At the PBEsol+D3(BJ) level, a neutral Mg vacancy (site 2 of 2) in Mg2AlBiO6 in R3 (40-atom cell) shows a net spin magnetic moment per cell of 2 Bohr magnetons and a maximum spin magnetic moment on a single atom of 0.294 Bohr magnetons.